Simulation summary

We ran LAK on r2SCAN geometries on an O atom (bonded to 2 Ga; 1.76 Å from the defect) at interstitial H (charge +1; as a hydroxyl; nearest metals Ga at 2.5 Å, Ga at 2.6 Å, In at 2.7 Å, Ga at 3.2 Å and Ga at 3.4 Å) in amorphous ternary oxide containing indium and gallium in a mole ratio of 1 to 5 (remark: such values missed their lab check; a learned potential made the glass; includes a lasting rearrangement of the glass) and found that its C_Q(¹⁷O) is 4.48 MHz.
We ran DFT (r2SCAN) on an O atom (bonded to 4 In; 2.80 Å from the defect) at an O vacancy holding two H (charge +2; as one H on metal and a hydroxyl; the missing O was bonded to 2 In and 2 Zn; nearest metals Zn at 1.9 Å, In at 2.1 Å, Zn at 2.6 Å, In at 3.0 Å and In at 3.6 Å) in amorphous ternary oxide containing indium and zinc in a mole ratio of 1 to 1 (remark: such values missed their lab check; a learned potential made the glass) and found that its C_Q(¹⁷O) is 1.70 MHz and its η_Q is 0.23.
When an O atom (bonded to 3 In; to 3 In and 1 Zn without the defect; 3.51 Å from the defect) at interstitial H (charge +1; as a hydroxyl; nearest metals In at 2.6 Å, In at 2.7 Å, In at 2.8 Å, In at 2.9 Å and Ga at 3.1 Å) in amorphous InGaZnO_x (In/Ga/Zn molar ratio 4/2/3) is calculated with DFT (r2SCAN) (remark: such values missed their lab check; a learned potential made the glass; the sign means little, as η is near 1), the C_Q(¹⁷O) is -2.99 MHz and the η_Q is 0.95.
We ran LAK on r2SCAN geometries on an O atom (bonded to 3 In and 1 Zn; 3.89 Å from the defect) at an O vacancy holding one H (charge +1; as H on metal; the missing O was bonded to 4 In; nearest metals In at 2.0 Å, In at 2.5 Å, In at 2.6 Å, In at 3.4 Å and In at 4.2 Å) in amorphous InGaZnO_x (In/Ga/Zn molar ratio 10/1/1) (remark: such values missed their lab check; a learned potential made the glass) and found that its C_Q(¹⁷O) is -2.22 MHz.
When an O atom (bonded to 4 In at 2.08 to 2.27 Å) in amorphous ternary oxide containing indium and zinc in a mole ratio of 5 to 1 (no defects, quench #4) is calculated with HSE06 on r2SCAN geometries (remark: such values missed their lab check; a learned potential made the glass), the C_Q(¹⁷O) is -2.06 MHz.
We ran DFT (r2SCAN) on an O atom (bonded to 2 In and 1 Ga at 1.87 to 2.15 Å) in amorphous InGaZnO_x (In/Ga/Zn molar ratio 2/1/3) (no defects, quench #5) (remark: such values missed their lab check; a learned potential made the glass) and found that its C_Q(¹⁷O) is 4.45 MHz and its η_Q is 0.72.
When an O atom (bonded to 4 Zn; 3.53 Å from the defect) at an O vacancy (charge 0; the missing O was bonded to 4 Zn; nearest metals Zn at 1.7 Å, Zn at 1.7 Å, Zn at 1.8 Å, Zn at 2.4 Å and Zn at 3.2 Å) in amorphous ternary oxide containing indium and zinc in a mole ratio of 1 to 5 is calculated with LAK on r2SCAN geometries (remark: such values missed their lab check; a learned potential made the glass), the C_Q(¹⁷O) is -3.08 MHz.
When an O atom (bonded to 2 In and 2 Zn; 3.29 Å from the defect) at an O vacancy (charge 0; the missing O was bonded to 2 In and 2 Zn; nearest metals In at 1.7 Å, Zn at 2.1 Å, Zn at 2.4 Å, In at 2.6 Å and Zn at 3.2 Å) in amorphous ternary oxide containing indium and zinc in a mole ratio of 1 to 2 is calculated with HSE06 on r2SCAN geometries (remark: such values missed their lab check; a learned potential made the glass; it may ionize in a larger cell), the C_Q(¹⁷O) is 2.09 MHz.
When an O atom (bonded to 1 In and 2 Zn at 1.94 to 2.07 Å) in amorphous InGaZnO_x (In/Ga/Zn molar ratio 2/1/2) (no defects, quench #5) is calculated with HSE06 on r2SCAN geometries (remark: such values missed their lab check; a learned potential made the glass), the C_Q(¹⁷O) is -2.17 MHz.
We ran DFT (r2SCAN) on an O atom (bonded to 1 In, 1 Ga and 1 Zn at 1.81 to 2.15 Å) in amorphous InGaZnO_x (In/Ga/Zn molar ratio 1/1/2) (no defects, quench #7) (remark: such values missed their lab check; a learned potential made the glass) and found that its C_Q(¹⁷O) is 4.44 MHz and its η_Q is 0.49.
We ran DFT (r2SCAN) on an O atom (bonded to 4 In; 3.75 Å from the defect) at interstitial H (charge -1; as a hydroxyl; nearest metals Zn at 2.6 Å, In at 2.7 Å, In at 3.0 Å, In at 3.1 Å and In at 3.1 Å) in amorphous InGaZnO_x (In/Ga/Zn molar ratio 2/1/1) (remark: such values missed their lab check; a learned potential made the glass; metals trap two of the electrons, and in HSE06 such forms are almost never as stable as charge +1; includes a lasting rearrangement of the glass) and found that its C_Q(¹⁷O) is 1.23 MHz and its η_Q is 0.32.
When an O atom (bonded to 2 In and 1 Ga; 3.89 Å from the defect) at two interstitial H from a split H2 (charge 0; as one H on metal and a hydroxyl; the metals nearest to either H are In at 1.8 Å, Ga at 2.3 Å, In at 2.7 Å, In at 2.7 Å and In at 2.8 Å) in amorphous ternary oxide containing indium and gallium in a mole ratio of 1 to 1 is calculated with DFT (r2SCAN) (remark: such values missed their lab check; a learned potential made the glass), the C_Q(¹⁷O) is 4.47 MHz and the η_Q is 0.75.